DFT results

4H-SiC (P6$_3$mc), interstitial O adjacent to B replacing C, 4H polytype, charge 0, spin 1/2, on the hexagonal site of C, about Cs symmetry, nucleus: Si with 3 C at 1.87 to 1.89 Å and 1 B at 1.89 Å, 1.89 Å from the atom with the most spin, mean of 2 alike / PBEsol on HSE06 geometries (remark: this charge is never the stable one; the isotropic part lacks core polarization) / A$_{iso}$(²⁹Si): 14.2 MHz / ²⁹Si anisotropic HFCC A$_{aniso}$ (A∥ = A$_{iso}$ + 2A_aniso): 0.58 MHz
Si-I, interstitial F adjacent to a substitutional As impurity, charge +1, spin 1/2, about Cs symmetry, nucleus: Si with 4 Si at 2.34 to 2.36 Å, 5.51 Å from the atom with the most spin, mean of 2 alike / DD-PBE0 on HSE06 geometries (remark: this charge is never the stable one; probably depends on the cell's size; the isotropic part lacks core polarization) / A$_{iso}$(²⁹Si): -24.7 MHz / ²⁹Si anisotropic HFCC A$_{aniso}$ (A∥ = A$_{iso}$ + 2A_aniso): -1.06 MHz
sinoite (Si$_2$N$_2$O), Si vacancy, charge -3, spin 1/2, about C1 symmetry, nucleus: Si with 3 N at 1.63 to 1.77 Å and 1 O at 1.65 Å, 3.01 Å from the atom with the most spin / r2SCAN on HSE06 geometries (remark: the isotropic part lacks core polarization) / A$_{iso}$(²⁹Si): 11.5 MHz / ²⁹Si anisotropic HFCC A$_{aniso}$ (A∥ = A$_{iso}$ + 2A_aniso): 0.53 MHz
β-Si3N4 (P63/m), Fe on Si's site, charge -1, spin 5/2, about Cs symmetry, nucleus: Si with 4 N at 1.68 to 1.74 Å, 3.07 Å from the atom with the most spin / DD-PBE0 on HSE06 geometries (remark: the isotropic part lacks core polarization) / A$_{iso}$(²⁹Si): -1.20 MHz / ²⁹Si anisotropic HFCC A$_{aniso}$ (A∥ = A$_{iso}$ + 2A_aniso): -0.50 MHz
alpha-quartz SiO$_2$, interstitial H adjacent to a Si vacancy, charge 0, spin 1/2, about C1 symmetry, nucleus: Si with 4 O at 1.60 to 1.62 Å, 3.6 Å from the atom with the most spin / r2SCAN on HSE06 geometries (remark: the isotropic part lacks core polarization) / A$_{iso}$(²⁹Si): -0.10 MHz / ²⁹Si anisotropic HFCC A$_{aniso}$ (A∥ = A$_{iso}$ + 2A_aniso): -0.30 MHz